the aqueous cleavage of the In-N bond of In(OH)2(H2O)-NHIn(OH)2(H2O) (a cluster model of InN) by HF2⁻, 3 further explicit waters, etchant at 1 mol/L, a path on which the metal first binds the new group | PBE0-D3(BJ)/SMD//B3LYP-D4 (remark: this method missed its lab check; the change with temperature is unreliable; the metal has fewer neighbors than in many solids, so may react far more easily than its film; the metal may hold too few waters; ωB97M-V's barriers on metals are below measured ones; forms with a further bridge, which can be much lower, were left out) | common logarithm of the transition-state theory (TST) rate per bond per second in 1 molar etchant at 80 °C 3.6
aqueous Ti(OH)3-OTi(OH)3 + H2SO4 reaction (Ti–O cleavage, TiO2 cluster model), 3 additional explicit water molecules, 1 M preassociated etchant, incoming ligand binds to the metal first | LC-ωPBE-D3(BJ)/SMD//B3LYP-D4 (remark: this method missed its lab check; the change with temperature is unreliable; the metal has fewer neighbors than in many solids, so may react far more easily than its film; the metal may hold too few waters; ωB97M-V's barriers on metals are below measured ones; forms with a further bridge, which can be much lower, were left out) | log10(k_Eyring/s⁻¹) per bond at 160 °C with 1 mol/L pre-associated etchant 7.7
Ge–Si bond cleavage in Ge(SiH3)3-SiH3 (a cluster model of SiGe) by aqueous F⁻ in the presence of NH4⁺, adduct-free direct pathway, 1 M etchant as a preformed complex, 3 added explicit waters | LC-ωPBE-D3(BJ)/SMD//B3LYP-D4 (remark: this method missed its lab check; the change with temperature is unreliable; a lower path may exist; ωB97M-V's barriers for Ge and SiGe are far above those from measured etch rates) | log10(k_Eyring/s⁻¹) per bond at 80 °C with 1 mol/L pre-associated etchant -19.6
rupture of the Si–N bond of Si(NH2)3-N(SiH3)2 (a molecular model of silicon nitride) by the OH⁻ anion together with the N(CH3)4⁺ cation in water, associative route in 1 M pre-associated etchant with 3 extra explicit solvent waters | ωB97M-V/SMD//B3LYP-D4 (remark: this method missed its lab check; ωB97M-V's Si-N barriers are far below those from measured etch rates) | log10(k_Eyring/s⁻¹) per bond at 25 °C with 1 mol/L pre-associated etchant 3.7
the aqueous cleavage of the Ti-N bond of Ti(OH)3-NHTi(OH)3 (a cluster model of the oxidised surface of a nitride of Ti) by HF2⁻ with NH4⁺, 3 further explicit waters, etchant at 1 mol/L, its parts already together, a path on which the metal first binds the new group | LC-ωPBE-D3(BJ)/SMD//B3LYP-D4 (remark: this method missed its lab check; the change with temperature is unreliable; rough, as its top isn't a saddle; the metal has fewer neighbors than in many solids, so may react far more easily than its film; the metal may hold too few waters; ωB97M-V's barriers on metals are below measured ones; forms with a further bridge, which can be much lower, were left out) | log10(k_Eyring/s⁻¹) per bond at 80 °C with 1 mol/L pre-associated etchant 8.5
aqueous oxidation of the Si-Si bond of SiF-Si at a corner of a ten-atom cage cut from silicon and capped with H, as on a (111) face (a cluster model of silicon) by H2SO5, concerted oxidation pathway, 3 extra explicit waters, 1 mol L⁻¹ pre-associated etchant | ωB97M-V/C-PCM//B3LYP-D4 (remark: this method missed its lab check; the change with temperature is unreliable) | log10(k_Eyring/s⁻¹) per bond at 80 °C with 1 mol/L pre-associated etchant -9.6 | log10(k_Eyring/s⁻¹) per bond at 130 °C with 1 mol/L pre-associated etchant -8.1
the aqueous cleavage of the Sc-N bond of Sc(OH)2(H2O)-NHSc(OH)2(H2O) (a cluster model of ScN) by HF, 3 further explicit waters, etchant at 1 mol/L, a path on which the metal first binds the new group | ωB97M-V/C-PCM//B3LYP-D4 (remark: this method missed its lab check; the change with temperature is unreliable; the metal has fewer neighbors than in many solids, so may react far more easily than its film; the metal may hold too few waters; ωB97M-V's barriers on metals are below measured ones; forms with a further bridge, which can be much lower, were left out) | common logarithm of the transition-state theory (TST) rate per bond per second in 1 molar etchant at 80 °C 3.0
the aqueous cleavage of the Si-N bond of Si(NHSiH3)2F-NHSiH3 (a cluster model of silicon nitride) by HCl, 3 further explicit waters, etchant at 1 mol/L, its parts already together, associative path | r2SCAN-D4/SMD//B3LYP-D4 (remark: this method missed its lab check; the change with temperature is unreliable; ωB97M-V's Si-N barriers are far below those from measured etch rates) | log10(k_Eyring/s⁻¹) per bond at 80 °C with 1 mol/L pre-associated etchant 3.0
splitting of SiH2(OH)-H at the Si-H bond by F⁻ under aqueous conditions, 3 additional explicit water molecules, 1 M etchant, associative mechanism | ωB97M-V/C-PCM//B3LYP-D4 (remark: this method missed its lab check; the change with temperature is unreliable) | common logarithm of the transition-state theory (TST) rate per bond per second in 1 molar etchant at 80 °C 0.1
the aqueous cleavage of the B-O bond of B(OH)2-OSi(OH)3 (a cluster model of borosilicate glass) by water, 6 further explicit waters, in pure water, associative path | PBE0-D3(BJ)/SMD//B3LYP-D4 (remark: this method missed its lab check; the change with temperature is unreliable) | lg(k/s⁻¹) per bond from Eyring theory in pure H2O at 80 °C 5.8 | lg(k/s⁻¹) per bond from Eyring theory in pure H2O at 160 °C 5.2
HO2⁻ oxidation of the Si-Si bond in SiF3-SiF3, a cluster model of silicon, in water, 3 extra explicit H2O, [etchant] = 1 M, multistep oxidation pathway | PBE0-D3(BJ)/SMD//B3LYP-D4 (remark: this method missed its lab check; the change with temperature is unreliable) | common logarithm of the transition-state theory (TST) rate per bond per second in 1 molar etchant at 80 °C 7.4
the aqueous cleavage of the Si-N bond of Si(NH2)2F-NHSiH3 (a cluster model of silicon nitride) by H3PO4, 6 further explicit waters, etchant at 1 mol/L, associative path | ωB97M-V/C-PCM//B3LYP-D4 (remark: this method missed its lab check; the change with temperature is unreliable; probably overstates the barrier, as another protonated group would leave first; ωB97M-V's Si-N barriers are far below those from measured etch rates) | common logarithm of the transition-state theory (TST) rate per bond per second in 1 molar etchant at 80 °C 6.7 | common logarithm of the transition-state theory (TST) rate per bond per second in 1 molar etchant at 160 °C 6.3